First-principles data

1. TaCu (space group P4/nmm, #129): r²SCAN V/N 14.9 Å³/atom